Calculated properties

According to HSE06 hybrid DFT, Cs$_{2}$Li$_{3}$I$_{5}$ (C2/m, monoclinic) has a shortest distance between two atoms of 2.712 Å.
At the DFT (PBEsol) level, Rh$_{2}$Zn (I4/mmm, tetragonal) shows a density of states within about 0.4 eV of the Fermi level of 1.157 states/eV per atom.
At the r2SCAN meta-GGA level, K on the Sr site in Sr$_{2}$Pt$_{3}$Sn (R$\bar{3}$m, rhombohedral) (1 in 8) shows a lattice constant a of 5.807 Å, a lattice constant c of 13.19 Å, a mean distance from the doped site to its 16 nearest neighbours of 3.372 Å and a change in volume per atom of -0.030 %.
At the HSE06 hybrid DFT level, a cesium silver iron chloride double perovskite(110) slab (10.7 Å film) (remark: not the ground state) shows an electron affinity of 4.9 eV.
At the BEEF-vdW level, Hf on the In site in B2 PdIn (1 in 16) shows a substitution energy of -0.6 eV.
According to SG4, an In$_{4}$NP$_{2}$As(010) slab (Cm, monoclinic) (10.1 Å film) (remark: doubtful: it includes the strain energy of another functional's geometry) has a surface energy of 0.5 J/m2.
According to DFT (PBEsol), AgAl$_{6}$ (I4/mmm, tetragonal) has a volume of 16 Å³/atom.
At the HISS level, a neutral Ni vacancy in Pt$_{3}$Ni (P$\bar{6}$m2, hexagonal) (36-atom cell) shows a density of states within about 0.4 eV of the Fermi level of 0.522 states/eV per atom, a spin polarisation near the Fermi level of -12.84 %, a net spin moment of the cell of 16.98 μB and a largest spin moment on one atom of 1.459 μB.
According to DFT (PBEsol), a neutral Nb vacancy in Hf$_{4}$NbN$_{4}$ (I4/m, tetragonal) (36-atom cell, from the pure elements) has a defect formation energy of 2.2 eV.
At the HSE06 hybrid DFT level, a neutral Ta-on-Nb antisite (site 4 of 5) in TaNb5As2P4 (Cm) (36-atom cell, from the pure elements) (remark: doubtful: it includes the strain energy of another functional's geometry) shows a defect formation energy of 0.2 eV.
According to r2SCAN+SOC, a SrScAs(101) slab (P4/nmm, tetragonal) (11.6 Å film) (remark: doubtful: it includes the strain energy of another functional's geometry) has a surface energy of 0.7 J/m2.
According to r2SCAN+D3(BJ), the (101) surface of NbRh (P4/mmm) (6.8 Å film) has a surface energy of 2.9 J/m2.